First-principles data

Task: estimate the scalar-relativistic PBE0 result for a single gas-phase pair of neutral F and Ar atoms (pair energy minus the sum of the isolated-atom energies, lowest state found) (remark: not checked against measurements).
Answer: interaction energy (0.8 Å apart) 82.08 eV, interaction energy (0.9 Å apart) 48.63 eV, interaction energy (1 Å apart) 29.87 eV, interaction energy (1.1 Å apart) 19.12 eV, interaction energy (1.2 Å apart) 12.73 eV and interaction energy (1.3 Å apart) 8.668 eV

Task: estimate the scalar-relativistic MP2 result for a single gas-phase pair of neutral Br and Xe atoms (pair energy minus the sum of the isolated-atom energies, lowest state found) (remark: not checked against measurements).
Answer: interaction energy (2.4 Å apart) 1.416 eV, interaction energy (2.6 Å apart) 0.584 eV, interaction energy (2.8 Å apart) 0.214 eV and interaction energy (3 Å apart) 0.055 eV

Q: What does scalar-relativistic PBE0 give for an isolated pair of neutral B and Se atoms (lowest electronic state found, relative to the separate atoms) (remark: not checked against measurements)?
A: The interaction energy (0.1 Å apart) is 11780.3 eV, the interaction energy (0.125 Å apart) is 8148.5 eV, the interaction energy (0.15 Å apart) is 5879.9 eV, the interaction energy (0.2 Å apart) is 3349.4 eV, the interaction energy (0.25 Å apart) is 2105.2 eV and the interaction energy (0.3 Å apart) is 1430.1 eV.

Task: estimate the scalar-relativistic LDA result for an isolated pair of neutral B and Sn atoms (lowest electronic state found, relative to the separate atoms) (remark: not checked against measurements).
Answer: interaction energy (0.125 Å apart) 11350.6 eV, interaction energy (0.15 Å apart) 8271.4 eV, interaction energy (0.2 Å apart) 4872.9 eV, interaction energy (0.25 Å apart) 3065.3 eV, interaction energy (0.3 Å apart) 2013.1 eV and interaction energy (0.35 Å apart) 1381.3 eV